DFT results

monoclinic HfO₂ (space group P2₁/c, no. 14), nearest-neighbor C_O–Si_Hf pair, charge +1, spin 1/2, on the O site with 4 Hf at a mean 2.20 Å, about C1 symmetry, nucleus: Hf with 7 O at 2.01 to 2.37 Å, 3.37 Å from the atom with the most spin; r²SCAN on HSE06 geometries (remark: this charge is never the stable one; the isotropic part lacks core polarization); isotropic hyperfine coupling constant of ¹⁷⁷Hf: 10.8 MHz; dipolar ¹⁷⁷Hf hyperfine coupling constant T (A∥ = a_iso + 2T): 1.49 MHz